Calculated properties

When SnGeTe2 in Cm, #8 (-1.5% biaxial strain in the (100) plane) is calculated with PET-OMAD-S (machine-learned potential), the cell volume per atom is 28.1 Å³ per atom.
When Rb2TaNbO6 in P4/mmm is calculated with GGA-PBE, the cell volume per atom is 13.5 Å³ per atom.